DFT results

Crystal & System & Theory & Solute-to-nearest-Cu distance for the Sb solute [Å] & QTAIM charge of the Sb solute [e] & Sb solute Voronoi volume [Å³] \\
\hline
Sb at the Σ13 (320) symmetric tilt grain boundary about [001] in fcc Cu & lowest-energy site, one solute atom per 0.69 nm² & r²SCAN & 2.72 & 0.06 & 14.9 \\